Crystal, Symmetry, Theory, Result
Nb3RuMo4, P4/mmm, r²SCAN, ρ 9.765 g/cc; mean nearest-neighbor separation 2.753 Å; unit-cell parameter a 3.189 Å; cell parameter along the c axis 12.77 Å; avg. NN distance at the Ru site (8 neighbors) 2.729 Å
HfMgF6, #148, PBEsol, ρ 4.162 g/cc; mean nearest-neighbor separation 1.988 Å; unit-cell parameter a 5.632 Å; cell parameter along the c axis 13.80 Å; avg. NN distance at the Hf site (6 neighbors) 1.998 Å